Computed values

According to r2SCAN meta-GGA, MgZrO<sub>3</sub> (space group #161) has a magnetic moment per atom of 0.00 Bohr magnetons per atom.

At the linear response in PBEsol level, inverse perovskite Ti<sub>3</sub>InC shows an electron-phonon coupling constant λ of 0.26.

At the r2SCAN+rVV10 level, Ag3SCl (space group R3m) shows a density of 5.72 g/cm³, an E<sub>hull</sub> (compound itself excluded from the hull) of 162 meV/atom, a cohesive energy of 2.95 eV atom⁻¹ and a D(E<sub>F</sub>) of 0.19 per eV per atom.

At the r2SCAN's bands fitted to HSE06's (with spin-orbit coupling) level, Rb2CaH4 (space group I4/mmm) (temperature: 600, bands: hse06, doping: 21) shows a band gap (+) or band overlap (−) of the band structure used, in HSE06 with SOC of 4.42 eV.

According to phonons alone in r2SCAN, at 300 K, Ti<sub>2</sub>SiH (space group #140) has an electron MFP at 300 K from r²SCAN of 5.1 nm.

According to r2SCAN+rVV10, LuPo (space group #225) has a density of 10.85 g/cm³, an E<sub>hull</sub> (compound itself excluded from the hull) of 174 meV/atom, a cohesive energy of 4.34 eV atom⁻¹ and a D(E<sub>F</sub>) of 0.67 per eV per atom.

According to r2SCAN+rVV10, Na<sub>3</sub>DyCl<sub>6</sub> (space group #14) has a wavenumber of the softest optical phonon of 18 cm⁻¹, a wavenumber of the highest vibrational mode at the Brillouin zone center with TO–LO splitting of 301 cm⁻¹ and a frequency of Na vibrating in phase with its periodic images of 150 cm⁻¹.

According to a calculation of effective masses (r2SCAN on HSE06's structure, without spin-orbit coupling), Rb2Al2Sb2O7 (space group P-3m1) has a m<sub>h</sub>* along the lightest direction of 3.45 mₑ, a largest principal effective mass of holes of 7.23 mₑ, an energy separation between the highest and second-highest valence bands at the VBM k-point of 0.43 eV, a minimum energy separation to the next conduction band for states near the CBM of 1.23 eV and a minimum VB1–VB2 splitting over states near the VBM of 0.03 eV.

According to r2SCAN+rVV10, MgTiCl<sub>6</sub> (space group #146) has a density of 2.50 g/cm³, an E<sub>hull</sub> (compound itself excluded from the hull) of 11 meV/atom and a cohesive energy of 3.84 eV atom⁻¹.

At the r2SCAN+rVV10 level, Cs<sub>3</sub>CdI<sub>4</sub>Cl (space group #140) shows a magnetic moment per atom of 0.00 Bohr magnetons per atom.

According to PBEsol, from the optical spectrum, Ti<sub>2</sub>Ga<sub>6</sub>SiC (space group #166) (wavelength: 532, thickness: 10) has a ħω_p (Drude) of 5.85 eV.

At the PET-OMAD, harmonic, on a structure that the potential relaxed and DFT didn't level, Ba<sub>2</sub>Ru<sub>2</sub>B<sub>2</sub>H (space group #115) shows a lowest Γ-point optical phonon frequency from a machine-learned potential (negative if imaginary) of 42 cm⁻¹, a ML-potential frequency of the top Gamma-point phonon excluding the LO shift of 795 cm⁻¹, a lowest phonon frequency at cell-doubling wavevectors from a machine-learning potential (negative if imaginary) of 10 cm⁻¹, an imaginary soft-mode frequency from an ML potential (most negative value, 0 if none) of 0 cm⁻¹, a MLIP maximum phonon frequency of 806 cm⁻¹ and an average vibrational frequency calculated with a machine-learned force field of 316 cm⁻¹.

At the r2SCAN+rVV10 level, CdZr(BO<sub>3</sub>)<sub>2</sub> (space group #148) shows a magnetic moment per atom of 0.00 Bohr magnetons per atom.

According to r2SCAN+rVV10, ordered Na<sub>0.5</sub>Li<sub>0.5</sub>I (space group #33) has a ΔE<sub>f</sub> of -1.36 eV atom⁻¹.

According to r2SCAN+rVV10, BeScI (space group #164) has a mean atomic volume of 22.9 Å3/atom.

According to r2SCAN meta-GGA, ThPt (space group Pm-3m) has a mean atomic volume of 23.8 Å3/atom.